First-principles data

Compound  Space group  System  Method  Remark  Result
CrB-type ZrNi  -  under biaxial strain of -1.6% in the (001) plane  PET-OMAD-S (machine-learned potential)  -  energy relative to the unstrained cell 3.446 meV/atom; mean in-plane stress, positive in tension -2.127 GPa
Ga2AlAs3 (gallium aluminum arsenide)  I-4m2  +3% (001) biaxial strain, out-of-plane dimension fixed  DFT (PBE)  -  energy relative to the unstrained cell 17.44 meV/atom; mean in-plane stress, positive in tension 3.787 GPa
γ-P3N5  Imm2  -1.2% biaxial strain in the (001) plane  PET-OMat-S (machine-learned potential)  -  energy relative to the unstrained cell 4.759 meV/atom; mean in-plane stress, positive in tension -6.487 GPa
W2SSe3  P2/m  under biaxial strain of +1% in the (001) plane  GFN1-xTB (tight binding)  -  energy relative to the unstrained cell 2.355 meV/atom; mean in-plane stress, positive in tension 2.024 GPa
beta-Ge3N4  P63/m  +2% biaxial strain in the (0001) plane, other dimensions held  PET-OMat-S (machine-learned potential)  -  energy relative to the unstrained cell 12.80 meV/atom; mean in-plane stress, positive in tension 7.743 GPa
Ga3AsSb2  Imm2  uniaxially strained by +1% along [010]  DFT (PBE)  -  energy relative to the unstrained cell 0.696 meV/atom; uniaxial stress, positive in tension 0.810 GPa
bayerite (H3AlO3)  -  -3% (100) biaxial strain, out-of-plane dimension fixed  MACE-MPA-0+D3(BJ) (machine-learned potential)  -  energy relative to the unstrained cell 11.06 meV/atom; mean in-plane stress, positive in tension -8.612 GPa
ZrSi3O8  C2  +3% shear, axes [010] and [100]  PET-OMat-S (machine-learned potential)  -  energy relative to the unstrained cell 1.507 meV/atom; shear stress 0.817 GPa
PrAu2Cd intermetallic  Fm-3m  under biaxial strain of +1.5% in the (001) plane  MACE-MPA-0 (machine-learned potential)  not the ground state  energy relative to the unstrained cell 2.080 meV/atom; mean in-plane stress, positive in tension 0.973 GPa
Co2HfSi2 (cobalt hafnium silicide)  I4/mmm  under biaxial strain of -4.5% in the (001) plane  MACE-MPA-0 (machine-learned potential)  -  energy relative to the unstrained cell 49.44 meV/atom; mean in-plane stress, positive in tension -13.65 GPa
sinoite (disilicon dinitride oxide)  -  under biaxial strain of +1.2% in the (001) plane  PET-OMat-S (machine-learned potential)  -  energy relative to the unstrained cell 3.554 meV/atom; mean in-plane stress, positive in tension 3.994 GPa
Ti3Se2O4  C2  under biaxial strain of +1.5% in the (001) plane  DFT (PBE)  -  energy relative to the unstrained cell 1.353 meV/atom; mean in-plane stress, positive in tension 0.615 GPa